Computed values

r2SCAN predicts that Mo<sub>4</sub>Ge<sub>3</sub>Si<sub>5</sub> (space group P4/nmm, tetragonal) has a heat of formation of -0.3 eV atom⁻¹.
r2SCAN+rVV10 gives ThAsI (space group Pnma, orthorhombic) a heat of formation of -1.3 eV atom⁻¹.